DFT (PBEsol) gives the band of the Si-N stretch of NH2 bonded to Si (mixed with the motion of the slab's own bonds; 6 modes per cell) at the reacting site before the step N-MoF5* + NH3 → N-MoF4(NH2)* + HF (earlier: MoF6 binds at N-H and loses F as HF; one surface proton had also moved) on β-Si3N4(0001) with 6.0 NH2 and 6.0 NH per nm² (1.5 nm² cell) an average bond length for the stretching mode of 1.720 Å.
DFT (PBEsol) predicts that the band of the Si-O stretch of OH bonded to Si (the lower in wavenumber of 2 such; 5 modes per cell) on α-quartz SiO$_{2}$(10$\bar{1}$0) with a vicinal OH density of 7.6 per nm² (1.3 nm² cell) has an average bond length for the stretching mode of 1.645 Å.
rev-vdW-DF2 gives the band of the symmetric C-H stretch of CH3 bonded to Al (one mode per cell) at the reacting site after the step AlMe3 → AlMe2* + Me* on Ru(0001), with a quarter layer of O in hcp hollows (2×2) (1.0 nm² cell) (remark: the product may have lower forms) an average bond length for the stretching mode of 1.103 Å.
rev-vdW-DF2 gives the band of the antisymmetric C-H stretch of CH3 bonded to Si (6 modes per cell) at the reacting site after the step SiMe3(NMe2) → SiMe3* + NMe2* on O/Mo(110) (2×1), 0.5 ML in threefold hollow sites (1.1 nm² cell) (remark: the product may have lower forms) an average bond length for the stretching mode of 1.102 Å.
r²SCAN+rVV10 gives the band of the Hf-O stretch of O bonded to Hf and Mo (the lower in wavenumber of 2 such; one mode per cell) at the reacting site after the step O-H* + MoO2Cl2 → O-MoO2Cl* + HCl on OH-terminated amorphous HfO$_{2}$ (6.7 OH nm⁻²) (1.2 nm² cell) (remark: one small patch, and a learned potential made the glass; the product may have lower forms) an average bond length for the stretching mode of 2.150 Å, a Cartesian IFC between the bonded atoms in the bond direction of 3.8 eV/Å² and a relative contribution of the named vibration to the band of 45 %.
r²SCAN+rVV10 gives the band of the Hf-O stretch of OH bonded to Hf (mixed with the motion of the slab's own bonds; 3 modes per cell) at the reacting site before the step O-H* + O-Hf(OH)3* → (O)2Hf(OH)2* + H2O (earlier: HfCl4 binds at O-H and loses Cl as HCl, then H2O replaces the grafted group's Cl with OH, releasing HCl (three times)) on OH-terminated α-Al$_{2}$O$_{3}$(0001) with 15.3 bridging OH nm⁻² (1.4 nm² cell) an average bond length for the stretching mode of 1.998 Å and a Cartesian IFC between the bonded atoms in the bond direction of 16.1 eV/Å².
rev-vdW-DF2 gives the band of the Ga-O stretch of OH bonded to Ga (6 modes per cell) on GaAs(110), with one OH on each top Ga and one H on each top As (1.4 nm² cell) an average bond length for the stretching mode of 1.837 Å.
r²SCAN+rVV10 gives the band of the Si-Cl stretch of Cl bonded to Si (one mode per cell) at the reacting site after the step Si-H* + HfCl4 → Si-Cl* + HfHCl3 on Si(100)-(2×1), with one H on each dimer atom (1.2 nm² cell) (remark: the product may have lower forms) an average bond length for the stretching mode of 2.083 Å and a Cartesian IFC between the bonded atoms in the bond direction of 13.2 eV/Å².
r²SCAN+rVV10 predicts that the band of the Si-O stretch of O bonded to Ga and Si (mixed with the Ga-O stretch of O bonded to Ga and Si; one mode per cell) at the reacting site after the step O-H* + SiH3(NiPr2) → O-SiH3* + HNiPr2 on OH-terminated amorphous InGaZnO$_{4}$ (6.9 OH nm⁻²) (1.2 nm² cell) (remark: one small patch, and a learned potential made the glass; the product may have lower forms) has an average bond length for the stretching mode of 1.620 Å, a Cartesian IFC between the bonded atoms in the bond direction of 28.8 eV/Å² and a relative contribution of the named vibration to the band of 62 %.
r²SCAN+rVV10 gives the band of the Mo-O stretch of O bonded to Mo and two Zr (one mode per cell) at the reacting site after the step MoO2Cl2 → MoO2Cl* + Cl* on pristine m-ZrO$_{2}$($\bar{1}$11) surface (1.3 nm² cell) (remark: the product may have lower forms) an average bond length for the stretching mode of 1.838 Å and a Cartesian IFC between the bonded atoms in the bond direction of 22.2 eV/Å².
r²SCAN+rVV10 predicts that the band of the antisymmetric C-H stretch of CH2 bonded to C and N (one mode per cell) at the reacting site after the step Si-H* + Hf(NEtMe)4 → Si-Hf(NEtMe)3* + HNEtMe on Si0.5Ge0.5(100)-(2×1), with one H on each dimer atom (1.2 nm² cell) (remark: one random arrangement of the alloy; the product may have lower forms) has an average bond length for the stretching mode of 1.105 Å and a Cartesian IFC between the bonded atoms in the bond direction of 26.5 eV/Å².
rev-vdW-DF2 predicts that the band of the antisymmetric Rh-N stretch of N bonded to two C and two Rh (mixed with the skeletal bend at N bonded to two C and two Rh; one mode per cell) at the reacting site after the step SiMe3(NMe2) → SiMe3* + NMe2* on pristine Rh(111) (1.0 nm² cell) (remark: the product may have lower forms) has an average bond length for the stretching mode of 2.102 Å.
r²SCAN+rVV10 predicts that the band of the C-C stretch of CH3 bonded to C (mixed with the N-C stretch of CH3 bonded to N; the highest in wavenumber of 3 such; one mode per cell) at the reacting site after the step O-H* + Hf(NEtMe)4 → O-Hf(NEtMe)3* + HNEtMe on OH/H-terminated Ge(100)-(2×1) (one of each per dimer, all OH on the same side of the dimer row) (1.3 nm² cell) (remark: the product may have lower forms) has an average bond length for the stretching mode of 1.515 Å, a Cartesian IFC between the bonded atoms in the bond direction of 19.4 eV/Å² and a relative contribution of the named vibration to the band of 45 %.
rev-vdW-DF2 predicts that the band of the C-H stretch of CH bonded to two C and Ir (the higher in wavenumber of 2 such; 4 modes per cell) at the reacting site after the step RuCp2 → Ru(C5H5)* + C5H5* on bare Ir(111) (1.0 nm² cell) (remark: the product may have lower forms) has an average bond length for the stretching mode of 1.092 Å.